Te2Br (Pnma), Br-site I (site 2 of 2), sublattice concentration 1/16 by r2SCAN+D3(BJ) -> substitution energy 0.29 eV
ordered In0.5Ga0.5N (Amm2), neutral N vacancy (site 4 of 5), vs. pure elements, 32 atoms/cell by DFT (LDA) (remark: doubtful: it includes the strain energy of another functional's geometry) -> defect formation energy 3.22 eV
NaLaTl2I6 (R3) by DFT-HSE06 -> calculated widest gap near the Fermi level 4.052 eV, calculated gap between filled and empty levels 4.052 eV
NiSi (nickel silicide) (P4/mmm), (110) surface plane, 9.2 Å thick by DFT-r2SCAN -> density of states within about 0.2 eV of the Fermi level 0.475 states/eV per atom
tetragonal YC2 (I4/mmm), (001) surface plane, 15.4 Å thick by MACE-MPA-0 (machine-learned potential) -> surface energy 1.48 J/m²
VMo3Ga2C2 (P3m1), (11-20) surface, 6.0 Å film by DFT-HSE06 (remark: doubtful: it includes the strain energy of another functional's geometry) -> surface energy 2.58 J/m²
NaAlF4 (sodium aluminum fluoride) (Cmcm), (110) surface plane, 7.1 Å thick by DFT-r2SCAN -> mean distance to the nearest neighbour 1.840 Å, distance between the film's outermost nuclei 6.390 Å, shortest distance between two atoms 1.725 Å
intermetallic Cu3Al4 (R-3m) by HISS -> density of states within about 0.4 eV of the Fermi level 0.249 states/eV per atom
CaPd4Ge2 (calcium palladium germanide) (P42/mnm) by PET-OMat-S (machine-learned potential) -> lowest optical phonon at the zone centre (negative if imaginary) 72.09 cm⁻¹
intermetallic NbW2Mo (Fm-3m), Nb-site Ta, doped with 6.25% tantalum by DFT-PBEsol -> density of states within about 0.4 eV of the Fermi level 0.539 states/eV per atom
rhombohedral V2O3 by MS1 -> density of states within about 0.4 eV of the Fermi level 0.233 states/eV per atom, spin polarisation near the Fermi level 99.35 %, largest spin moment on one atom 1.898 μB [measured: ordered moment = 1.2 μB (for V)]
Hg3SSeTe (Imm2), Cl substituting for S, 1 in 5 by DFT-r2SCAN -> lattice constant a 4.514 Å, lattice constant b 4.428 Å, lattice constant c 18.53 Å, mean distance from the doped site to its 4 nearest neighbours 3.009 Å, change in volume per atom 2.116 %
IrNiGe2 (iridium nickel germanide) (Pmc21), (010) surface plane, 11.9 Å thick by DFT-PBEsol -> density of states within about 0.2 eV of the Fermi level 0.348 states/eV per atom
CoGeTe (Pbca), neutral antisite Te on the Ge sublattice, vs. pure elements, 24 atoms/cell by DFT-r2SCAN -> defect formation energy 0.94 eV
half-Heusler NaCdAs, (110) surface plane, 9.2 Å thick by DFT (LDA) -> electron affinity 3.32 eV
CoSn4 (Ccce), (010) surface, 11.5 Å film by DFT-PBEsol (remark: doubtful) -> density of states within about 0.2 eV of the Fermi level 0.477 states/eV per atom
W3VS7Te (P3m1), W-site Ga (site 1 of 3), sublattice concentration 1/12 by optPBE-vdW (remark: doubtful: it includes the strain energy of another functional's geometry) -> substitution energy 4.08 eV
FeCo2NiB4 (iron cobalt nickel boride) (Pm), B-site Al (site 3 of 4), sublattice concentration 1/16 by r2SCAN+rVV10 -> substitution energy 2.29 eV
intermetallic Pt2PdIn4 (R-3m), (10-11) surface plane, 3.6 Å thick by DFT-HSE06 -> work function 3.93 eV
intermetallic V4Fe5Ga (P4/mmm) by DFT-PBEsol -> lowest optical phonon at the zone centre (negative if imaginary) 75.75 cm⁻¹
Cr3Si-type Mo3Si, Mo-site Ga, sublattice concentration 1/24 by HSE12s -> density of states within about 0.4 eV of the Fermi level 0.393 states/eV per atom
intermetallic Pd5Ni (R32), (10-10) surface plane, 8.1 Å thick by r2SCAN+rVV10 -> density of states within about 0.2 eV of the Fermi level 1.021 states/eV per atom, spin polarisation near the Fermi level -60.02 %, largest spin moment on one atom 1.309 μB
Y2ZnAl (Fm-3m), (110) surface, 7.5 Å film by DFT-HSE06 (remark: doubtful) -> density of states within about 0.2 eV of the Fermi level 0.531 states/eV per atom
ordered Cd0.2Zn0.8Te (I-4), (100) surface plane, 19.4 Å thick by WC (remark: doubtful: it includes the strain energy of another functional's geometry) -> surface energy 0.66 J/m²
Pb2SnS3 (lead tin sulfide) (Imm2), (100) surface plane, 8.3 Å thick by DFT-HSE06 -> calculated band gap 1.70 eV
Ti2Si (titanium silicide) (I4/mcm), (100) surface plane, 15.2 Å thick by PET-MAD-S 1.6 (machine-learned potential) -> surface energy 2.87 J/m²
K2Li2SnTe4 (potassium lithium tin telluride), (110) thin film, thickness t ≈ 9 Å (ordered-cell indices), S substitution at the outermost Te sites by DFT-PBEsol -> mean distance to the nearest neighbour 2.754 Å, height between the outermost atoms 7.256 Å, distance from a replaced site to the nearest atom of the rest of the film 2.386 Å
NbW3Mo2C3 (P3m1), Mn substituting for Nb, 1 in 4 by r2SCAN+rVV10 -> substitution energy 1.82 eV
Cs2SiF6 (Fm-3m), Si-site Sb, sublattice concentration 1/4 by DFT-r2SCAN -> net spin moment of the cell 1 μB, largest spin moment on one atom 0.166 μB
CdSn2Te3 (cadmium tin telluride) (I4/mmm), (100) surface plane, 6.6 Å thick by DFT-HSE06 (remark: doubtful: this k-mesh is coarse for a metal) -> work function 4.37 eV
NiCu3 (Pmmn), (001) surface, 8.6 Å film by EAM (force field) -> surface energy 2.23 J/m²
FeNbGe2 (iron niobium germanide) (P4/nmm) by r2SCAN+rVV10 -> density of states within about 0.4 eV of the Fermi level 0.372 states/eV per atom, spin polarisation near the Fermi level -33.92 %, largest spin moment on one atom 2.875 μB